compound  symmetry  case  functional  result
tetragonal AgCu  P4/mmm, No. 123  -  HSE06  C13 86.47 GPa; C33 120.8 GPa; C44 50.90 GPa; Poisson's ratio (Hill) 0.343; polycrystalline P-wave velocity 3.986 km s⁻¹; transverse sound velocity vt of the polycrystalline aggregate 1.948 km s⁻¹
rhombohedral ordered Ge₀.₄Sn₀.₆  R3m, No. 160  +4.5% (0001) biaxial strain  PBEsol  calculated band-gap energy 0.00 eV